F_O in amorphous In-Ga-Zn-O (In:Ga:Zn = 10:1:1), at an O site originally bonded to In at 2.09 Å, In at 2.15 Å, In at 2.26 Å, In at 2.42 Å by DD-PBE0 (remark: a learned potential made the glass; not checked against measurements; one site in one model) -> (+1/-1) charge transition level below the CBM -1.01 eV
F on O's site in amorphous Ga-Zn oxide (Ga:Zn = 1:5), at an O site originally bonded to Ga at 1.82 Å, Ga at 1.84 Å, Zn at 1.98 Å by DD-PBE0 (remark: a learned potential made the glass; not checked against measurements; one site in one model; the ion has left its site, so it's more like an interstitial near a neutral vacancy) -> (+1/-1) charge transition level below the CBM 0.28 eV
interstitial O in amorphous In-Zn oxide (In:Zn = 1:3), at a site where it rests at charge 0 as a peroxide ion, with O bonded to Zn at 2.12 Å, In at 2.16 Å, and O bonded to Zn at 1.99 Å, Zn at 2.04 Å, Zn at 2.13 Å by HSE06 (remark: a learned potential made the glass; not checked against measurements, and a related check on crystals missed; a single hole may be bound too weakly; one site in one model) -> (0/-1) charge transition level below the CBM 0.39 eV, (-1/-2) charge transition level below the CBM 0.91 eV, (0/-1) charge transition level above the VBM 1.68 eV, (-1/-2) charge transition level above the VBM 1.17 eV
O-site F in amorphous In-Zn mixed oxide ([In]:[Zn] = 1:5), at an O site originally bonded to Zn at 2.00 Å, Zn at 2.11 Å, In at 2.15 Å, In at 2.21 Å by HISS (remark: a learned potential made the glass; not checked against measurements; one site in one model) -> (+1/-1) charge transition level below the CBM -0.54 eV
O-site N in amorphous In-Ga mixed oxide ([In]:[Ga] = 1:2), mean over sites by HISS (remark: a learned potential made the glass; not checked against measurements, and a related check on crystals missed) -> (+1/-1) charge transition level below the CBM 1.47 eV, (+1/-1) charge transition level above the VBM 2.43 eV
O interstitial in amorphous In-Ga-Zn-O (In:Ga:Zn = 2:3:1), at a site where it rests at charge 0 as a peroxide ion, with O bonded to Ga at 1.95 Å, In at 2.11 Å, and O bonded to Ga at 2.09 Å, In at 2.17 Å, In at 2.27 Å by HSE06 (relaxed in HSE06) (remark: a learned potential made the glass; not checked against measurements, and a related check on crystals missed; the RPA puts such levels lower in energy; one site in one model) -> (0/-2) charge transition level below the CBM 1.20 eV
O interstitial in amorphous In-Ga-Zn-O (In:Ga:Zn = 2:1:2), at a site where it rests at charge 0 as a peroxide ion, with O bonded to Zn at 1.94 Å, Zn at 1.95 Å, and O bonded to Ga at 1.90 Å, Zn at 2.10 Å by HISS (remark: a learned potential made the glass; not checked against measurements, and a related check on crystals missed; one site in one model) -> (0/-2) charge transition level below the CBM 1.12 eV, (0/-2) charge transition level above the VBM 2.05 eV
Cl_O in amorphous In-Ga-Zn-O (In:Ga:Zn = 1:2:1), at an O site originally bonded to Ga at 1.84 Å, Ga at 1.87 Å, Zn at 2.33 Å by HISS (remark: a learned potential made the glass; not checked against measurements; one site in one model) -> (+1/-1) charge transition level below the CBM -0.68 eV
interstitial O in amorphous In-Ga-O with an In/Ga atomic ratio of 3/1, at a site where it rests at charge 0 as a peroxide ion, with O bonded to In at 2.13 Å, In at 2.32 Å, In at 2.38 Å, and O bonded to In at 2.14 Å, In at 2.15 Å by HSE06 (relaxed in HSE06) (remark: a learned potential made the glass; not checked against measurements, and a related check on crystals missed; one site in one model; includes a lasting rearrangement of the glass) -> (0/-1) charge transition level below the CBM 0.67 eV, (-1/-2) charge transition level below the CBM 1.12 eV, (0/-2) charge transition level above the VBM 1.44 eV, (0/-1) charge transition level above the VBM 1.66 eV, (-1/-2) charge transition level above the VBM 1.22 eV
interstitial O in amorphous Ga-Zn-O with an Ga/Zn atomic ratio of 1/2, at a site where it rests at charge 0 as a peroxide ion, with O bonded to Ga at 1.89 Å, Zn at 1.98 Å, and O bonded to Zn at 1.96 Å, Zn at 1.98 Å by DD-PBE0 (remark: a learned potential made the glass; not checked against measurements, and a related check on crystals missed; one site in one model) -> (0/-2) charge transition level below the CBM 1.82 eV, (0/-2) charge transition level above the VBM 2.32 eV
O-site N in amorphous Ga-Zn mixed oxide ([Ga]:[Zn] = 2:1), at an O site originally bonded to Ga at 1.89 Å, Ga at 1.93 Å, Ga at 1.96 Å by HSE06 (remark: a learned potential made the glass; not checked against measurements, and a related check on crystals missed; the RPA puts such levels lower in energy; one site in one model; includes a lasting rearrangement of the glass) -> (+1/-1) charge transition level below the CBM 1.48 eV
interstitial O in amorphous InGaZnO4 of low density (5.24 g/cm³), at a site where it rests at charge 0 as a peroxide ion, with O bonded to Ga at 1.91 Å, Ga at 1.95 Å, and O bonded to In at 2.17 Å by HSE06 (remark: a learned potential made the glass; not checked against measurements, and a related check on crystals missed; a single hole may be bound too weakly; one site in one model; a lower form of another sort isn't counted) -> (0/-1) charge transition level below the CBM 0.63 eV, (-1/-2) charge transition level below the CBM 1.32 eV, (0/-1) charge transition level above the VBM 1.96 eV, (-1/-2) charge transition level above the VBM 1.27 eV